{"compound": "antipolar orthorhombic Pbca Hf0.5Zr0.5O2 with a barium cation fraction of 3.12% and a compensating oxygen-vacancy concentration of 1.56% of O sites", "system": "εxx = εyy = -3% referred to the polar phase's (111) plane, this phase's own lowest-energy orientation, one SQS realization, Zr16Hf15BaO63", "method": "r²SCAN+rVV10", "remark": "not checked against measurements", "minimum pseudocubic lattice parameter [Å]": 4.972, "median of the three pseudocubic lattice parameters [Å]": 5.052, "longest pseudocubic axis [Å]": 5.202}
{"compound": "tetragonal (P42/nmc) ZrO2 with Al on 6.25% of the cation sites and V on 6.25% of the cation sites", "system": "stress-free, one quasi-random Zr28Al2V2O64 cell", "method": "DFT (r2SCAN)", "remark": "not checked against measurements; the tetragonal cell is distorted, and is tetragonal only on average", "minimum pseudocubic lattice parameter [Å]": 5.076}
{"compound": "antipolar orthorhombic (Pbca) HfO2 with Sc on 12.5% of the cation sites and compensating vacancies on 3.12% of the O sites", "system": "clamped to the polar phase's (001) plane at +2% biaxial strain, in its own lowest orientation, one quasi-random Hf28Sc4O62 cell", "method": "DFT (r2SCAN)", "remark": "not checked against measurements", "minimum pseudocubic lattice parameter [Å]": 4.949, "median of the three pseudocubic lattice parameters [Å]": 5.141, "longest pseudocubic axis [Å]": 5.325}
{"compound": "monoclinic (P21/c) HfO2 with La on 12.5% of the cation sites and compensating vacancies on 3.12% of the O sites, with the dopants filling adjacent cation planes in turn, normal to the polar phase's b axis", "system": "stress-free, Hf28La4O62 cell", "method": "hybrid DFT (HSE06)", "remark": "not checked against measurements", "minimum pseudocubic lattice parameter [Å]": 5.203, "median of the three pseudocubic lattice parameters [Å]": 5.208, "longest pseudocubic axis [Å]": 5.345}
{"compound": "antipolar orthorhombic (Pbca) Hf0.5Zr0.5O2 with Se on 1.56% of the anion sites", "system": "unstressed, disorder represented by a single Hf16Zr16O63Se quasirandom cell", "method": "DFT-PBEsol", "remark": "not checked against measurements", "minimum pseudocubic lattice parameter [Å]": 5.032, "median of the three pseudocubic lattice parameters [Å]": 5.072, "longest pseudocubic axis [Å]": 5.254}